DFT results

Ge2Si (P3m1, trigonal), neutral Ge-on-Si antisite defect (site 2 of 4), in the silicon-rich limit, using a cell of 36 atoms
functional: r²SCAN
remark: doubtful: it includes the strain energy of another functional's geometry
defect formation energy: -0.05 eV

rhenium ruthenium platinum silicide (Re2RuPtSi2) (Pmn21, orthorhombic), neutral H interstitial, vs. pure elements, 24 atoms/cell
functional: PET-MAD-S 1.6 (machine-learned potential)
defect formation energy: 0.94 eV

barium zirconium titanium oxide (Ba3ZrTi2O9) (Amm2, orthorhombic), neutral Zr-on-Ti antisite defect, vs. pure elements, 30 atoms/cell
functional: r²SCAN
defect formation energy: -0.87 eV

NaS (P31m), neutral Na vacancy (site 2 of 2), 36-atom cell, S-rich
functional: GGA-PBE
defect formation energy: 0.62 eV

scandium indium gallium oxide (ScInGa2O6) (P3m1, trigonal), neutral O monovacancy (next to 1 Ga and 3 In), vs. pure elements, 30 atoms/cell
functional: GGA-PBEsol
defect formation energy: 4.37 eV

NbO2 (niobium(IV) oxide) (I41/a, tetragonal), neutral O monovacancy (site 1 of 2), in the niobium-rich limit, using a cell of 24 atoms
functional: PET-OMat-S (machine-learned potential)
defect formation energy: 1.79 eV

zinc indium aluminum oxide (Zn2InAl3O8) (Cm, monoclinic), neutral Al monovacancy (site 2 of 3), vs. pure elements, 28 atoms/cell
functional: GGA-PBE
defect formation energy: 10.82 eV

GaIn3Se3S (P3m1, trigonal), neutral Se monovacancy (site 2 of 3), vs. pure elements, 32 atoms/cell
functional: LDA
remark: doubtful: it includes the strain energy of another functional's geometry
defect formation energy: 3.13 eV